Simulation summary

r²SCAN run on GeTe in R3m, polar rhombohedral structure, in compression along [2-1-10], other stresses relaxed finished: distance between the Ge-Te neighbours that the load stretches most (at 10% compressive strain) = 3.567 Å, distance between the Ge-Te neighbours that the load stretches most (at 12% compressive strain) = 3.635 Å